DFT results

bare, unpassivated (1̄11) surface of the monoclinic polymorph of HfO₂, surface Hf atom (bonded to 5 O, and to Cl of the adsorbate; 0.7 Å below the adsorbate-free surface's top heavy atom) beside the adsorbed product of the step SiCl3* → SiCl2* + Cl* (earlier: Si2Cl6 dissociates at its bond to SiCl3; SiCl3 = trichlorosilyl), adsorbed at an areal density of 0.76/nm²
functional: r2SCAN on r2SCAN+rVV10 geometries
remark: the product may have lower forms
ground-state q_Bader(Hf): 2.59 e
Hf Bader charge (core-hole state, incl. hole charge): 2.72 e